DFT results

* tetragonal SnGa₂ZnP₄ [I-42m, No. 121]: DD-r2SCANH with spin-orbit coupling offset of the lowest direct gap above the band gap computed with DD-r²SCANH 0.14 eV
* BaAgCuAlSe4 [I-4], wavelength: 1064, thickness: 10: r2SCAN+rVV10 (remark: only rough, in a semimetal) ratio of the second-largest to the largest principal plasma energy 0.83
* GdNbO4 [C2/c]: r2SCAN (remark: without scattering by spins) r2SCAN-BTE κl ∥ a at 300 K 4.90 W/m·K, r2SCAN lattice thermal conductivity κL in the b direction at 300 K from the phonon Boltzmann equation 3.85 W/m·K, κL,c(300 K) from DFT (r2SCAN) + phonon BTE 4.95 W/m·K, direction-averaged phonon thermal conductivity of the isotopically pure crystal at 300 K from the Boltzmann transport equation with r2SCAN 4.65 W/m·K, highest principal lattice thermal conductivity (LTC) at 300 K from an r2SCAN phonon BTE calculation 5.18 W/m·K
* rhombohedral Tc₃H (0001) [R-3c, No. 167]: r2SCAN WF 4.70 eV
* trigonal Al₂ScC₂ [P-3m1, No. 164], spin-orbit: if heavy: linear response in r2SCAN EPC constant λ (r2SCAN, SOC-corrected where applicable) 0.37
* tetragonal InMn₂AgSe₄ [I-4, No. 82]: r2SCAN+rVV10 net magnetic moment μ 0.00 μ_B/atom
* monoclinic Co₃YO₆ [C2/m, No. 12], temperature: 300, mass of: Co, mass: 92.9: Boltzmann equation in PET-MAD, on a structure that the potential relaxed and DFT didn't, with Co's mass set to 92.9 mean phonon thermal conductivity at 300 K from ML-potential Boltzmann transport with mass substitution on one element 24.86 W/m·K, phonon thermal conductivity κph in the best heat-conducting direction at 300 K with the mass of one atomic species altered (Boltzmann transport, machine learning interatomic potential) 34.92 W/m·K, smallest principal value of the MLIP-based BTE lattice thermal conductivity tensor at 300 K with the mass of one element artificially altered 10.86 W/m·K, lattice thermal conductivity anisotropy ratio κ_max/κ_min at 300 K (BTE, machine-learned potential, one element's mass changed) 3.21, average isotopically pure lattice thermal conductivity at 300 K (BTE, machine-learning potential, atomic mass of one element changed) 24.88 W/m·K, average fractional linewidth Γ/ω at T = 300 K from the ML-potential phonon BTE with a fictitious mass for one atomic species 0.57 %
* monoclinic Zr₄MgN₆ [C2/m, No. 12]: r2SCAN shear modulus 115 GPa, Young's modulus (Y) 288 GPa
* rhombohedral Mo₄TaTiSc₄C₁₀ (01-18) [R-3m, No. 166]: r2SCAN WF 4.17 eV
* hexagonal TaTi₂N₃ [P6₃/mmc, No. 194]: r2SCAN, from the optical spectrum intraband plasma energy ħω_p 3.29 eV
* RbTlCdSe3 [Cc], temperature: 300: r2SCAN+rVV10 κL,c(300 K) from DFT (r2SCAN) + phonon BTE 0.25 W/m·K
* In3O4 [Fd-3m]: r2SCAN energy width ΔE of the transparent range above the lowest plasmon resonance 0.00 eV, spectral width of the hyperbolic region 0.00 eV, CIE 1976 a,b chroma 42, lightness L* 36, CIELAB a* 32, b* value 27
* orthorhombic PdFe₂ (103) [Immm, No. 71]: r2SCAN surface energy σ 1.98 J/m^2
* monoclinic Mn₂NbP₁₂ [C2/c, No. 15]: HSE06 theoretical minimum direct energy gap 1.15 eV
* tetragonal CuSrBS₄ [P4₂/mnm, No. 136]: HSE06 theoretical band gap Eg 1.15 eV
* RhTe [R-3m]: vdW-DF-cx formation energy -0.14 eV atom⁻¹